rVV10 run on Sn2W2S3Se5 in Pm finished: mean distance from W to its 6 nearest neighbours = 2.581 Å
r2SCAN+D3(BJ) run on MoW3S4Se4 in P1 finished: mean distance from W to its 6 nearest neighbours = 2.465 Å
r²SCAN run on VW2S4 in C2/m finished: mean distance from W to its 6 nearest neighbours = 2.480 Å